Simulation summary

NdAsSe (Amm2, #38), gap: HSE06, wavelength: 589, thickness: 500 by r2SCAN+rVV10 with independent particles and HSE06's gap => α(589 nm) 21.06 per μm, photovoltaic efficiency limit for an absorber thickness of 500 nm 11.8 %, independent-particle electronic dielectric constant 13.25
Pt₆Si₅ (P2₁/m, #11) by r2SCAN meta-GGA => compression modulus 198 GPa
CdZnSb4 (P41), (001) surface by r2SCAN meta-GGA => surface energy σ 0.29 J/m²
MoO₃ (molybdenum(VI) oxide) (P4mm, #99) by r2SCAN+rVV10 => crystal density 4.26 g/cm3, decomposition energy ΔEd (compound minus competing phases) 57 meV per atom, energy of cohesion 5.67 eV atom⁻¹; vs experiment: MoO3 (orthorhombic, Pnma): density = 4.692 g/cm³; MoO3 (rhombic, Pnma): cohesive energy = 5.5367 eV per atom (0 K)
GaAlTeSe (P6₃mc, #186) by r2SCAN+rVV10 => modulus of rigidity (G) 17 GPa, Young's modulus of elasticity 43 GPa
NaAs (P4/mmm, #123) by r2SCAN meta-GGA => photon-energy span of the optically clear window above the lowest-lying plasmon mode 0.46 eV, photon-energy span of the hyperbolic band 3.28 eV, chroma C* 1, L* 87, a* (redness/greenness) 0.00, CIELAB yellow-blue coordinate b* -1
MgCoGe (P4/nmm) by r2SCAN meta-GGA => E_f -0.21 eV atom⁻¹
HfTa₃Ge₄As₃Se (P4mm, #99) by r2SCAN meta-GGA => compression modulus 145 GPa
Os₅Al₃ (P4/mmm, #123) by r2SCAN meta-GGA => cell volume per atom 13.6 Å^3/atom
MgBe₂S₃ (R3m, #160) by r2SCAN+rVV10 => crystal density 2.40 g/cm3, decomposition energy ΔEd (compound minus competing phases) 142 meV per atom, energy of cohesion 4.39 eV atom⁻¹
AlTa₃S₆ (P6₃22, #182) by HSE06 hybrid DFT => calculated smallest valence-to-conduction band separation at the same k-point 1.31 eV, crystal density 7.35 g/cm3, decomposition energy ΔEd (compound minus competing phases) -26 meV per atom
TiW₃N₄ (Pm3̄m, #221) by r2SCAN meta-GGA => Fermi velocity (RMS average) 6.75 10⁵ m/s, Drude plasma frequency for E ∥ a 8.39 eV, b-axis plasma frequency 8.39 eV, plasma frequency along the c axis 8.39 eV
In₅As₃S₃ (Pmm2, #25) by r2SCAN+rVV10 => E_f -0.49 eV atom⁻¹
Ag₂Mg₂Fe(PO₄)₃ (C2/c, #15), temperature: 300 by r2SCAN+U (remark: without scattering by spins) => maximum directional κL at 300 K from the r2SCAN+U phonon Boltzmann transport equation 2.11 W/m·K, directionally averaged isotopically pure lattice thermal conductivity κ_lat at 300 K from the Boltzmann transport equation with r²SCAN+U 1.75 W/m·K, BTE-calculated LTC along the a axis at 300 K using r2SCAN+U 1.90 W/m·K, lattice contribution to the thermal conductivity along b at 300 K (Peierls–Boltzmann equation, r2SCAN with a Hubbard U correction) 1.22 W/m·K, r²SCAN+U Boltzmann transport lattice thermal conductivity κ_lat along [001] at 300 K 2.07 W/m·K
Lu₂FeCo₃ (P4₃32, #212) by r2SCAN meta-GGA => largest local moment 2.70 μ_B, μ0M 0.74 T, absolute DOS spin polarization at EF 57 %, magnetic energy difference ΔE = E_other − EFM (lowest-energy other order) 93 meV per magnetic atom
CsIr₃Te₈ (C2/m, #12) by HSE06 hybrid DFT => calculated E_gap 0.00 eV
MgSeO₄ (magnesium selenate) (Cmcm, #63) by G0W0 with spin-orbit coupling => calculated E_gap 7.05 eV
KInBiSb₂P (Pnma, #62) by r2SCAN meta-GGA => total magnetic moment per atom 0.00 μB per atom
Cu₃Ta₇O₁₉ (C2, #5), temperature: 300 by Boltzmann equation in r2SCAN+U => mean phonon thermal conductivity κph at 300 K calculated using r2SCAN with a Hubbard U correction 2.38 W/m·K, κ_lat along the lowest-conductivity axis (T = 300 K, BTE, r²SCAN+U) 2.22 W/m·K, r2SCAN+U Boltzmann-transport phonon thermal conductivity anisotropy factor (highest/lowest direction) at T = 300 K 1.17, mode-averaged phonon linewidth normalized by frequency at 300 K in r2SCAN with a Hubbard U correction 3.3 %, relative contribution of phonon coherences to the lattice thermal conductivity at 300 K (BTE, r2SCAN+U) 36.66 %
ordered Hg₀.₅Cd₀.₅P₂ (Pc, #7) by HSE06 hybrid DFT => calculated smallest valence-to-conduction band separation at the same k-point 2.34 eV
Cs₂Rb₃SnP₃ (P2₁/c, #14) by r2SCAN+rVV10 => compression modulus 19 GPa
CuBe₃AlO₅ (R3m, #160), temperature: 300 by r2SCAN+U => directionally averaged isotopically pure lattice thermal conductivity κ_lat at 300 K from the Boltzmann transport equation with r²SCAN+U 88.11 W/m·K, 4-phonon to total scattering rate ratio τ_4ph⁻¹/τ_tot⁻¹ for heat-carrying modes (phonon BTE, r2SCAN+U, 300 K) 6.0 %, MFP above which phonons contribute half of κL at 300 K from the Boltzmann transport equation with r²SCAN+U 51.7 nm
LaRh4Sn3Sb9 (R3) by r2SCAN+rVV10 => modulus of rigidity (G) 59 GPa, Young's modulus of elasticity 148 GPa
Sr₂₁La₆O₂₆ (I4/mmm, #139) by r2SCAN meta-GGA => reflectance contrast between polarisations at 555 nm 10 points